According to LC-ωPBE-D3(BJ)/SMD//B3LYP-D4, the oxidation by aqueous ClO⁻ of the Si-Si back bond of Si(OH)-Si at a corner of an H-capped Si10 cluster ((111) model) (3 further explicit waters, etchant at 1 mol/L, one-step oxidation) (remark: this method missed its lab check; the change with temperature is unreliable; only the oxidant's O transfer was searched, and its Cl transfer may be much faster) has a per-bond log10 TST rate (rate in s⁻¹) for 1 M etchant at T = 80 °C of 4.1.
At the ωB97M-V/C-PCM//B3LYP-D4 level, Zr–O bond cleavage in ZrF₃-OZr(OH)₃ (a cluster model of ZrO₂) by OH⁻ in aqueous solution (3 further explicit waters, etchant at 1 mol/L, hydrolysis) (remark: this method missed its lab check; the change with temperature is unreliable; the metal has fewer neighbors than in many solids, so may react far more easily than its film; the metal may hold too few waters; ωB97M-V's barriers on metals are below measured ones; forms with a further bridge, which can be much lower, were left out) shows a per-bond log10 TST rate (rate in s⁻¹) for 1 M etchant at T = 80 °C of 1.1.
At the r2SCAN-D4/SMD//B3LYP-D4 level, the aqueous etch step in which water breaks the Ge-O bond of Ge(OH)₃-OSiH₃ (cluster model for SiGe oxide) (4 further explicit waters, in pure water, associative path) (remark: this method missed its lab check; the change with temperature is unreliable) shows a log10 of the pseudo-first-order Eyring rate constant per bond in s⁻¹ at 80 °C in pure water of 5.9 and a log10 of the pseudo-first-order Eyring rate constant per bond in s⁻¹ at 160 °C in pure water of 5.2.
According to ωB97M-V/C-PCM//B3LYP-D4, the aqueous wet-etch step in which two HF together break the Si-O bond of the SiO₂ model Si(OSiH₃)(OH)₂-OH (3 further explicit waters, etchant at 1 mol/L, its parts already together, associative path) (remark: this method missed its lab check; the change with temperature is unreliable) has a log10 of the pseudo-first-order Eyring rate constant per bond in s⁻¹ at 80 °C and 1 mol/L preassociated etchant of 1.3.
At the r2SCAN-D4/SMD//B3LYP-D4 level, hydrolytic Si–H bond scission in Si(SiH₃)₂(OH)–H promoted by the acid H₃O⁺ in aqueous solution (silicon cluster model) (3 further explicit waters, etchant at 1 mol/L, direct path with no adduct) (remark: this method missed its lab check; the change with temperature is unreliable; probably too high, as the hydronium must stay beside the bond) shows a per-bond log10 TST rate (rate in s⁻¹) for 1 M etchant at T = 80 °C of -3.2 and a per-bond log10 TST rate (rate in s⁻¹) for 1 M etchant at T = 160 °C of -1.9.
At the LC-ωPBE-D3(BJ)/SMD//B3LYP-D4 level, the aqueous etch step in which OH⁻ breaks the Si-O bond of the SiH(CH₃)₂-OSiH₃ cluster (a model for a silylated oxide or low-k layer) (3 further explicit waters, etchant at 1 mol/L, associative path) (remark: this method missed its lab check; the change with temperature is unreliable) shows a per-bond log10 TST rate (rate in s⁻¹) for 1 M etchant at T = 80 °C of 2.0.
At the ωB97M-V/C-PCM//B3LYP-D4 level, the aqueous cleavage of the Sn-O bond of Sn(OH)3-OIn(OH)2(H2O) (a cluster model of an oxide of In, Ga, Zn or Sn, such as IGZO or ITO) by F⁻ (3 further explicit waters, etchant at 1 mol/L, a path on which the metal first binds the new group) (remark: this method missed its lab check; the change with temperature is unreliable; the metal has fewer neighbors than in many solids, so may react far more easily than its film; the metal may hold too few waters; ωB97M-V's barriers on metals are below measured ones; forms with a further bridge, which can be much lower, were left out) shows a per-bond log10 TST rate (rate in s⁻¹) for 1 M etchant at T = 80 °C of 4.6.
According to LC-ωPBE-D3(BJ)/SMD//B3LYP-D4, neutral hydrolysis of the Sn–N bond of Sn(OH)₃-NHSn(OH)₃ (a model cluster for the oxidized tin nitride surface) in water (3 further explicit waters, in pure water, hydrolysis) (remark: this method missed its lab check; the change with temperature is unreliable; the metal has fewer neighbors than in many solids, so may react far more easily than its film; the metal may hold too few waters; ωB97M-V's barriers on metals are below measured ones; forms with a further bridge, which can be much lower, were left out) has a log10 of the pseudo-first-order Eyring rate constant per bond in s⁻¹ at 80 °C in pure water of 2.2 and a log10 of the pseudo-first-order Eyring rate constant per bond in s⁻¹ at 160 °C in pure water of 4.0.
According to ωB97M-V/C-PCM//B3LYP-D4, the aqueous cleavage of the Sn-O bond of Sn(CH3)(OH)2-OSn(OH)2CH3 (a cluster model of a tin-oxo resist) by two HF (3 further explicit waters, etchant at 1 mol/L, its parts already together, a path on which the metal first binds the new group) (remark: this method missed its lab check; the metal has fewer neighbors than in many solids, so may react far more easily than its film; the metal may hold too few waters; ωB97M-V's barriers on metals are below measured ones; forms with a further bridge, which can be much lower, were left out) has a log10 of the pseudo-first-order Eyring rate constant per bond in s⁻¹ at 25 °C and 1 mol/L preassociated etchant of 5.1.
According to ωB97M-V/C-PCM//B3LYP-D4, H₃PO₄-assisted hydrolysis of the Si–H bond of the silicon cluster model Si(SiH₃)₂F-H in aqueous solution (3 further explicit waters, etchant at 1 mol/L, associative path) (remark: this method missed its lab check; the change with temperature is unreliable) has a per-bond log10 TST rate (rate in s⁻¹) for 1 M etchant at T = 80 °C of -2.2 and a per-bond log10 TST rate (rate in s⁻¹) for 1 M etchant at T = 160 °C of -1.2.
At the r2SCAN-D4/SMD//B3LYP-D4 level, Sc–O bond cleavage in Sc(OH)₂(H₂O)-OSc(OH)₂(H₂O) (a cluster model of Sc₂O₃) by H₂O₂ in aqueous solution with the reagent's O–O bond left intact (3 further explicit waters, etchant at 1 mol/L, a path on which the metal first binds the new group) (remark: this method missed its lab check; the change with temperature is unreliable; the metal has fewer neighbors than in many solids, so may react far more easily than its film; the metal may hold too few waters; ωB97M-V's barriers on metals are below measured ones; forms with a further bridge, which can be much lower, were left out) shows a per-bond log10 TST rate (rate in s⁻¹) for 1 M etchant at T = 80 °C of 6.0.
According to ωB97M-V/C-PCM//B3LYP-D4, SiF₃-SiH₃ + OH⁻ + N(CH₃)₄⁺ (aqueous Si–Si cleavage, Si cluster model) (3 further explicit waters, etchant at 1 mol/L, its parts already together, associative path) (remark: this method missed its lab check; the change with temperature is unreliable) has a log10 of the pseudo-first-order Eyring rate constant per bond in s⁻¹ at 80 °C and 1 mol/L preassociated etchant of 1.5.